Calculated properties

At the HSE06 ΔSCF on r2SCAN+rVV10 geometries level, a surface Mg atom (bonded to 5 O, and to O of the adsorbate; level with the adsorbate-free surface's top heavy atom) beside intact adsorbed H2O on bare MgO (100) substrate (at a coverage of 0.71/nm²) shows a Mg 2p3/2 BE shift from the substrate signal of 0.65 eV.